First-principles data

| Crystal | Space group | Case | Functional | Remark | Result |
|---|---|---|---|---|---|
| Ag3 Ge1 S4 | I$\bar{4}$2m, tetragonal | neutral Ge-site vacancy, relative to the pure elements, supercell of 32 atoms | r²SCAN+SOC | doubtful: it includes the strain energy of another functional's geometry | formation enthalpy 4.7 eV |
| Al3 Mo1 Ru4 | I4/mmm, tetragonal | neutral Mo-site vacancy, relative to the pure elements, supercell of 32 atoms | PET-OMAD-S (machine-learned potential) | - | formation enthalpy 4.0 eV |
| Cd2 Hg1 O3 | R$\bar{3}$m, rhombohedral | - | DFT (PBEsol) | - | elastic constant C$_{33}$ 251.4 GPa; elastic constant C$_{44}$ 1.06 GPa; Hill-averaged Poisson ratio 0.446 |
| Cs2MoCl4Br2 | I4/mmm | Rb substituting for Cs, 1 in 8 | DFT (PBEsol) | - | N(E) within ~0.4 eV of E$_F$ 0.426 states/eV per atom; spin polarization near the Fermi level 99.56 %; net spin magnetization integrated over the cell 8 μ_B; maximum spin magnetic moment on a single atom 1.424 μ_B |
| Al5P4Sb | Cm | (010) surface, 4.0 Å film | HSE06 hybrid DFT | - | surface energy γ 0.7 J/m2 |
| Li2TeCl6 | P-31m | sheet, 3 layers | vdW-DF3-opt1 | - | theoretical VBM–CBM gap 2.8 eV |
| Co1 Ni2 Pt1 | I$\bar{4}$m2, tetragonal | (100) surface, 9.0 Å slab | r2SCAN meta-GGA | doubtful | N(E) within ~0.2 eV of E$_F$ 0.892 states/eV per atom |
| C15 TiCo2 | Fd-3m | Ba substituting for Ti, 1 in 8 | r2SCAN meta-GGA | - | unit-cell parameter a 6.701 Å; average distance from the dopant site to its 16 nearest neighbors 2.981 Å; ΔV/V (per-atom volumes) 5.689 % |
| ordered Ba$_{0.5}$Ca$_{0.5}$RuO$_4$ | P$\bar{1}$, triclinic | N-on-O substitution (4-fold site), sublattice concentration 1/24 | HSE12 | - | theoretical widest band gap in the vicinity of the Fermi level 2.475 eV; theoretical E$_{gap}$ (HOMO-LUMO) 2.475 eV; net spin magnetization integrated over the cell 11 μ_B; maximum spin magnetic moment on a single atom 0.970 μ_B |
| ordered YSc$_{1.5}$Ga$_{0.5}$N$_3$ | C2/m, monoclinic | neutral Sc-site vacancy (site 1 of 2), 36 atoms per supercell | r2SCAN meta-GGA | - | mean radial shift ⟨Δr⟩ of the defect's first neighbours (negative if inward) 0.266 Å; maximum change in position of a host atom 0.379 Å |
| Sc3AuAl2 | P4/mmm | (110) surface, 7.2 Å film | DFT (PBEsol) | - | workfunction 4.0 eV |
| MoW5Si2 | P-4m2 | - | r2SCAN meta-GGA | - | ρ 15.04 g/cm^3; mean nearest-neighbor separation 2.524 Å; unit-cell parameter a 4.920 Å; unit cell dimension c 4.887 Å; avg. distance from Mo to its 14 NNs 2.853 Å; avg. distance from W to its 14 NNs 2.852 Å |